With DFT (r2SCAN), we obtain for Dy2Al3Si2 (space group C2/m) a ħΩ_p of 4.3 eV, a r.m.s. band velocity at the Fermi level of 0.72 ×10⁶ m/s, a logarithmic average phonon frequency ω_log of 22 meV, a coupling-weighted RMS phonon energy of 27 meV, an Eliashberg function moment 2∫ω α²F(ω) dω of 210 meV² and a phonon energy at which the cumulative electron-phonon coupling λ(ω) reaches half its total of 24 meV.